Computed values

[DD-r2SCAN] AlN, hydrogen–oxygen complex (H_i–O_N), spin-polarized, total moment 0 μB at charge state +2 and 1 μB at charge state +1, not the lowest-energy structure but a metastable one at charge state +2 (remark: one charge is never the lowest (negative U); the pair isn't bound at some charges; the carrier changes its orbital on the way; one vibration describes it poorly; from an extrapolated curve; such barriers missed their lab check, and real ones can be far lower): classical capture barrier from the configuration-coordinate curves (electron capture at charge +2) = 0.00 eV, Marcus capture barrier (electron capture at charge +2) = 0.02 eV, Marcus capture barrier (hole capture at charge +1) = 0.01 eV
[r2SCAN ΔSCF on HSE06 geometries] nitrided SiO2 layer on (11-20)-oriented 4H-SiC, Si atom (bonded to 1 H at 1.48 Å, 1 N at 1.81 Å and 2 C at 1.82 to 1.92 Å; 5.7 Å from the defect's centre; 0.7 Å into the 4H-SiC from the interface) at interstitial H (charge -1; 2.4 Å into the amorphous SiO2 from the interface) in a stack (remark: atoms' shifts narrowly missed their lab check; one small model of the interface; the frozen core made Si's shifts 12% too large in test molecules): core-level Si 2p binding-energy shift (relative to the mean line inside the 4H-SiC without the defect) = -0.50 eV
[optB88-vdW//rev-vdW-DF2] SiCl4 adsorbed on Si-terminated NbSi2(10-12) precovered with 5.2 I per nm², simulation cell of 1.53 nm² in the surface plane (remark: the same calculation in rev-vdW-DF2 missed its lab check on clean surfaces): adsorption energy (negative if bound) = -0.61 eV, change in adsorption energy from the clean surface (positive if weaker) = -0.09 eV
[HSE06 hybrid DFT] GaN, vacancy–indium complex (VGa–InGa), charge -2, spin 1/2, about Cs symmetry, nucleus: Ga with 4 N at 1.90 to 1.97 Å, 1.9 Å from the atom with the most spin, mean of 2 alike: quadrupole coupling eQVzz/h of ⁶⁹Ga = 16.6 MHz, field-gradient asymmetry η = 0.25, net spin on the atom (in its Voronoi cell) = -0.004 electrons, net s spin on the atom (in its PAW sphere) = -0.005 electrons, net p spin on the atom (in its PAW sphere) = -0.011 electrons, net d spin on the atom (in its PAW sphere) = 0.009 electrons
[harmonic transition-state theory on optB88-vdW//rev-vdW-DF2] SiH2Cl2* → SiH2Cl* + Cl* on the Si-terminated Mo3Si(110) surface with 3.0 CO/nm² preadsorbed, simulation cell of 1.35 nm² in the surface plane (remark: the same calculation in rev-vdW-DF2 missed its lab check on clean surfaces' barriers; an adsorbed state may be short-lived; it may split as it lands): log10 of the forward rate constant in s⁻¹ (200 °C) = 8.9, log10 of the forward rate constant in s⁻¹ (300 °C) = 9.6, log10 of the forward rate constant in s⁻¹ (400 °C) = 10.0
[rev-vdW-DF2] W(NtBu)2(NMe2)2 adsorbed on bare Ti(0001), coverage 0.64 per nm², reacted: split into WC12H28N4 (on Ti) and 2 × H (on Ti), 2 C-H bonds opened (remark: the same calculation in r2SCAN+rVV10 missed its lab check; other products may be lower): reactive adsorption energy from the gas (negative if exothermic) = -7.81 eV
[DD-PBE0 on HSE06 geometries] rutile GeO2, vacancy–arsenic complex (VGe–AsGe), charge -2, spin 1/2, about C1 symmetry, nucleus: As with 6 O at 1.71 to 1.93 Å, part of the defect, 4.41 Å from the atom with the most spin (remark: the isotropic part lacks core polarization): isotropic ⁷⁵As hyperfine coupling a = -0.47 MHz, axial ⁷⁵As hyperfine coupling b (A∥ = a + 2b) = 0.14 MHz
[PBEsol on HSE06 geometries] 4H-SiC (space group P63mc), fluorine interstitial paired with a vanadium atom occupying a silicon lattice site, 4H polytype, charge -2, spin 1, on the hexagonal site of Si, about Cs symmetry, nucleus: Si with 4 C at 1.81 to 1.91 Å, 3.1 Å from the atom with the most spin, mean of 2 alike: net spin on the atom (in its Voronoi cell) = 0.008 electrons
[r2SCAN meta-GGA] In2O3 (amorphous), O atom (bonded to 3 In; 3.70 Å from the defect) at interstitial H (charge -1; as H on metal; nearest metals In at 1.9 Å, In at 2.7 Å, In at 2.9 Å, In at 3.1 Å and In at 3.2 Å) (remark: such values missed their lab check; a learned potential made the glass; usually not the lowest form at this charge; the sign means little, as η is near 1): quadrupole coupling C_Q of ¹⁷O = 1.90 MHz, field-gradient asymmetry η = 0.94
[PBE0-D3(BJ)/SMD//B3LYP-D4] aqueous cleavage of the Si-N bond of Si(OPO(OH)2)(OH)2-NHSiH3 (a cluster model of nitride in phosphoric acid) by two HF, microsolvated by 3 additional H2O, c(preassociated etchant) = 1 mol/L, associative path (remark: this method missed its lab check; ωB97M-V's Si-N barriers are far below those from measured etch rates): Gibbs energy barrier at 25 °C (largest rise from the reactants or any minimum reached first) = 41.6 kJ/mol, log10 of the Eyring rate per bond in s⁻¹ (25 °C, 1 mol/L of preassociated etchant) = 5.5
[r2SCAN meta-GGA] β-Si3N4 (space group P63/m), magnesium–hafnium complex (MgSi–HfSi), in the q = 0 charge state: Bader charge of N (one atom 4.5 Å from the defect's centre) = -2.30 e
[HSE06-D3(BJ)//r2SCAN+rVV10] Ge(100)-(2×1), with one H on each dimer atom, etch step (*Ge)GeI3 → *GeI + GeI2(g) (GeI2 leaving; once the site has reacted with 2 HI), 1.28 nm² cell (remark: r2SCAN+rVV10 missed its lab check on barriers; may include the relief of strain in an etched pit): reverse barrier (from the adsorbed products) = 0.25 eV
[HSE06 on r2SCAN geometries] AlAs (space group F-43m) doped with 6.8×10²⁰ cm⁻³ S occupying 3.12% of the As sublattice, neutral dopants arranged periodically, fixed undoped r2SCAN cell, without spin-orbit interaction (remark: this method missed its lab check): optical effective mass (undoped host with as many electrons in rigid bands) = 0.398 m_e, unscreened plasma energy (undoped host with as many electrons in rigid bands) = 1.54 eV
[DFT (PBEsol)] cluster of 6 Re atoms on a 1L h-BN sheet, lowest total energy among the structures sampled, no cluster-surface reaction (remark: the same calculation in r2SCAN+rVV10 missed its lab check): binding energy per atom against isolated adatoms (positive if bound) = 5.13 eV, energy to detach one atom as an isolated adatom = 7.87 eV, energy per atom relative to the bulk metal = 3.55 eV, binding energy per atom against free atoms (positive if bound) = 5.23 eV, energy to split into adsorbed clusters of 4 and 2 atoms = 8.93 eV, energy to split into adsorbed clusters of 3 and 3 atoms = 9.86 eV
[TASK on r2SCAN geometries] F-43m SiGe with [Be_Ge] = 1.5×10²¹ cm⁻³ (6.25% of Ge sites), ordered alloy supercell, periodic charge-neutral doping, pristine r2SCAN lattice constants, SOC not included (remark: not checked against measurements): energy of the conduction valley at L relative to the band edge (undoped host) = 0.541 eV, change on doping in the energy of the conduction valley at L relative to the band edge = 0.051 eV
[r2SCAN+rVV10] diamond(111), with one H on each top C atom, etch step (*C)2CH2 + H(g) → (*C)CH3 + *C• (H• breaking the C-C back bond; once the site has reacted with 1 H2), 0.88 nm² cell: zero-point correction to the activation barrier (from the adsorbed state) = -0.01 eV, zero-point correction to the transition-state energy (relative to the separated reactants) = 0.05 eV, zero-point correction to the adsorption energy before reaction = 0.05 eV